First-principles data

We ran PET-MAD-S 1.6 (machine-learned potential) on orthorhombic Si$_{8}$CGe$_{7}$ (space group Amm2) (+1% [100] uniaxial strain) and found that its volume is 20 Å3/atom. We ran optB86b-vdW on monoclinic CdMnPI (space group Cm) (-1% isotropic strain within the (001) plane) and found that its magnetic moment is 0.0 Bohr magnetons per atom. When tetragonal Sr$_{2}$SbNbO$_{6}$ (space group I4/m) is calculated with MACE-MPA-0 (machine-learned potential) (remark: without LO-TO splitting), the ω$_{max}$(Γ) is 690 cm⁻¹. When orthorhombic SrPbBi$_{4}$O$_{8}$ (space group Amm2) is calculated with hybrid DFT (HSE06), the calculated band gap is 1.8 eV.